Computed values

Q: What does PBEsol on HSE06 geometries give for a rhodium interstitial in corundum (aluminium oxide) (charge +1, spin 1, about S6 symmetry, nucleus: Al with 6 O at 1.83 to 1.98 Å, 3.7 Å from the atom with the most spin, mean of 6 alike)?
A: The quadrupole coupling constant CQ(²⁷Al) is -3.59 MHz and the N↑ − N↓ in the atom's Voronoi cell is 0.004 electrons.